DFT results

PtMoZrHf [P4mm]
functional: r2SCAN
modulus of the zirconium nuclear quadrupole coupling e²Qq/h: 12.1 MHz
position of the highest-frequency peak in the zirconium NQR spectrum: 3.63 MHz
EFG Vzz (Mo): 7.97 ×10²¹ V/m²
asymmetry parameter η of the Mo EFG tensor: 0.00
modulus of the molybdenum nuclear quadrupole coupling e²Qq/h: 4.24 MHz
position of the highest-frequency peak in the molybdenum NQR spectrum: 1.27 MHz

KHIBr [Pm]
functional: r2SCAN+rVV10
K 3p electron count per atom (filled states): 6.0
band center ε_3p − E_VBM of occupied K states: -12.56 eV
H 1s electron count per atom (filled states): 0.6
band center ε_1s − E_VBM of occupied H states: -5.11 eV
I 5p electron count per atom (filled states): 5.6
band center ε_5p − E_VBM of occupied I states: -0.60 eV

LaAcNpN4 [I4mm]
functional: HSE06
calculated smallest valence-to-conduction band separation at the same k-point: 2.03 eV

AlGa4Hf [P21/m]
functional: r2SCAN
Drude plasma energy ħΩ_p: 4.44 eV
rms electron group velocity at EF: 6.72 ×10⁵ m/s
λ × ρ0: 17.9 ×10⁻¹⁶ Ω m²
min. plasma freq.: 3.73 eV
ωp,max: 5.23 eV
ρ × λ (best axis): 14.1 ×10⁻¹⁶ Ω m²